According to DFT (r2SCAN), the (001) face of LiScO$_{2}$ (lithium scandium oxide) (Pnma, orthorhombic) has an E$_{surf}$ of 1.1 J/m².
According to DFT (r2SCAN), FeRu(211) surface (Pm$\bar{3}$m, cubic) has an E$_{surf}$ of 2.8 J/m².